LDA predicts that Y2Zn8InGa in Immm (remark: doubtful: it includes the strain energy of another functional's geometry) has an E_mix (ref. YZn4Ga and YZn4In, both Cmmm) of 3.546 meV per atom.